GaNbO4 (I-4), on the lattice of GaVO4 by DFT-PBEsol → εs 5
Ta3Mo5 (P4/mmm) by HSE12s+SOC → near-Fermi-level density of states (DOS, window half-width ≈ 0.2 eV) 0.434 states/eV per atom
2H-CuAlO2 (P63/mmc), -4.5% uniaxial strain along [1-100] by DFT-HSE06 → theoretical smallest direct gap 3.823 eV
Ba2HfPdO6 (Fm-3m) by DFT-PBEsol (remark: doubtful) → electron effective mass 0.42 m_0
Cs2RbWBr6 (Fm-3m) by PET-MAD-S 1.6 (machine-learned potential) → modulus of rigidity (Hill average) 6.62 GPa, aggregate Young's modulus Y (VRH) 17.59 GPa, C11 45.57 GPa, C12 2.96 GPa, C44 2.18 GPa, Hill-averaged Poisson ratio 0.329
Hf3Cu (P4/mmm), on the lattice of Hf3Pd by PET-OMat-S (machine-learned potential) (remark: without LO-TO splitting) → highest phonon wavenumber at q = 0 (without LO–TO splitting) 144 cm^-1
CaIr2SiGe (I4mm) by DFT-PBEsol → near-Fermi-level density of states (DOS, window half-width ≈ 0.2 eV) 0.279 states/eV per atom
RbLiZnF6 (P312), -0.75% uniaxial strain along [0001] by PET-OMAD-S (machine-learned potential) (remark: without LO-TO splitting) → highest phonon wavenumber at q = 0 (without LO–TO splitting) 473 cm^-1
Au2AgCuIn2 (P-4m2) by optB88-vdW (remark: doubtful: it includes the strain energy of another functional's geometry) → E_form 0.0 eV per atom
HfV3Ga2C2 (P3m1), on the lattice of HfV3Al2C2 by DFT-r2SCAN → nearest-neighbor distance averaged over all atoms 2.232 Å, mean bond length between the Ga site and its 12 nearest neighbours 2.891 Å
zinc-blende BeS (F-43m), -1% uniaxial strain along [110] by DFT-PBEsol → lowest q = 0 optical phonon frequency ν_opt (minus sign if imaginary) 575.9 cm^-1, κl,avg (300 K) 186.4 W/m·K, lattice thermal conductivity (κxx + κyy + κzz)/3 at 300 K with one isotope per element 206.7 W/m·K
Na2ThCl6 (P-31m) by rVV10 → hole effective mass mh* harmonically averaged over directions 1.454 m_0, modulus of rigidity (Hill average) 6.61 GPa, aggregate Young's modulus Y (VRH) 17.14 GPa, C11 30.99 GPa, C12 11.22 GPa, C13 6.76 GPa
SnGeBi2Te5 (R3m), +2.4% uniaxial strain along [1-100] by r2SCAN+rVV10 → mean ε_trans -0.739 %
Cu3P (P6322) by MACE-MPA-0 (machine-learned potential) → lowest q = 0 optical phonon frequency ν_opt (minus sign if imaginary) -64.29 cm^-1
SbPO4 (Cmcm) by DD-RSH-CAM → theoretical smallest direct gap 6.513 eV
B5P3Sb2 (R3m), +1% biaxial strain in the (0001) plane by DFT-PBEsol → lowest q = 0 optical phonon frequency ν_opt (minus sign if imaginary) 79.47 cm^-1
LaPdAs2 (R-3m) by TM → mean atomic volume 21 Å³ per atom
BaIrRhC2 (I-4m2) by DFT-r2SCAN → mass density 9.402 g/cm3, nearest-neighbor distance averaged over all atoms 2.339 Å, cell length a 3.721 Å, c 11.64 Å, mean bond length between the C site and its 4 nearest neighbours 2.110 Å
C (R-3m) by GFN1-xTB (tight binding) (remark: doubtful: the k-mesh, or the interpolation on it, may be too coarse; without LO-TO splitting) → highest phonon wavenumber at q = 0 (without LO–TO splitting) 1516 cm^-1; vs experimental value: C (diamond, Fd-3m): highest zone-centre phonon 1332 cm⁻¹ (single crystal, Raman)
MgZn2N2 (P-3m1), +2% biaxial strain in the (0001) plane, other dimensions held by DFT-r2SCAN → theoretical smallest direct gap 0.608 eV
W2AlC (P63/mmc) by r2SCAN+D3(BJ) → near-Fermi-level density of states (DOS, window half-width ≈ 0.2 eV) 0.654 states/eV per atom
Ti2VSi2Ge (Cmmm) by r2SCAN+rVV10 → near-Fermi-level density of states (DOS, window half-width ≈ 0.2 eV) 0.551 states/eV per atom
Ba2ScBiO6 (Fm-3m) by WC → hole effective mass mh* harmonically averaged over directions 1.096 m_0
RbCs4AuP2 (R-3m) by DFT-PBEsol → hole effective mass mh* harmonically averaged over directions 0.695 m_0, modulus of rigidity (Hill average) 6.95 GPa, aggregate Young's modulus Y (VRH) 18.47 GPa, C11 31.19 GPa, C12 16.51 GPa
Sr2CuO3 (Immm), -1% biaxial strain in the (010) plane by DFT-PBEsol → lowest q = 0 optical phonon frequency ν_opt (minus sign if imaginary) 121.8 cm^-1
TiMoGe2Si2 (Amm2) by DFT-PBEsol → Debye temperature from elastic constants 589.3 K
SrTiO3 (Imma) by r2SCAN+D3(BJ) → mean clamped-ion dielectric constant 5.635, long-wavelength index of refraction (isotropic average) 2.374; vs experimental value: SrTiO3 (cubic perovskite, Pm-3m): refractive index 2.38 (single crystal, n0); SrTiO3 (perovskite, Pm-3m): electronic permittivity 5.2
In2GaAs3 (Cmc21) by DFT-r2SCAN → mass density 5.474 g/cm3, nearest-neighbor distance averaged over all atoms 2.546 Å, cell length a 4.199 Å, cell length b 21.90 Å, c 6.914 Å, mean bond length between the As site and its 4 nearest neighbours 2.584 Å
TlCoF6 (R-3) by DFT-PBEsol (remark: without LO-TO splitting) → highest phonon wavenumber at q = 0 (without LO–TO splitting) 514 cm^-1
Zn3Cd3SeTe5 (P3m1) by DFT-r2SCAN → electron effective mass 0.13 m_0
Ta2VSi6 (C222) by LAK (remark: doubtful: it includes the strain energy of another functional's geometry) → E_form -0.3 eV per atom
Cs2PdH2 (I4/mmm) by DFT-PBEsol → εs 11